{"compound": "amorphous InGaZnO4 of low density (4.75 g/cm³)", "system": "Ga atom (bonded to 4 O at 1.80 to 1.91 Å), defect-free, quenched sample 6", "method": "LAK on r²SCAN geometries", "remark": "such values missed their lab check; a learned potential made the glass", "gallium-71 quadrupolar coupling C_Q [MHz]": -24.9}